DFT results

Within HSE06, Co6O19Ra7 in C2/m is found to have a calculated minimum direct band gap of 1.97 eV.
Within r2SCAN+rVV10, ordered BaZr0.75Ti0.25O3 in P4/mmm is found to have a net spin moment of 0.0 μ_B/atom.
Pr4Sn15Sr in P4/mmm was studied in r²SCAN (remark: 4f levels left out), where its calculated electronic band gap equals 0.0 eV.
Within r²SCAN, the (01-15) surface of InRu4Zr3 in R-3m is found to have an E_surf of 2.3 J/m².
Within HSE06, MgN2Zr in R-3m is found to have a calculated minimum direct band gap of 3.18 eV and a calculated electronic band gap E_g with SOC included of 2.02 eV.
Ge2O6Sn in P4_2/mnm was studied in derived from HSE06, and from the study of doping limits (r2SCAN, against HSE06's band edges), where its width of the Fermi-level window between the doping limits equals 4.13 eV.
The (312) surface of Mn5Sn7 in I4mm was studied in r²SCAN, where its E_surf equals 0.8 J/m².
Within r2SCAN+U, lithium niobate-type magnesium titanate is found to have a shear modulus of elasticity of 93 GPa and a modulus of elasticity of 238 GPa.
rubidium aluminate (RbAlO2) in Fd-3m was studied in HSE06+D3, where its calculated minimum direct band gap equals 5.22 eV, its calculated electronic band gap E_g with SOC included equals 5.21 eV, its crystal density equals 3.80 g cm⁻³ and its E_compound − E_competing phases equals 33 meV/atom.
The point defect V_S^{0} in Li2Pb2S3 in P-3m1 was studied in r2SCAN+rVV10, where its net moment change per monovacancy (ΔM_vac) equals 0.00 μB.
The (001) surface of CaBi2Se2F4 in I4/mmm was studied in r²SCAN, where its E_surf equals 0.3 J/m².
AsLa2Sn in R-3m was studied in r²SCAN, where its crystal density equals 6.03 g cm⁻³, its E_compound − E_competing phases equals 114 meV/atom, its cohesive energy E_c equals 4.76 eV atom⁻¹ and its D(E_F) equals 0.47 per eV per atom.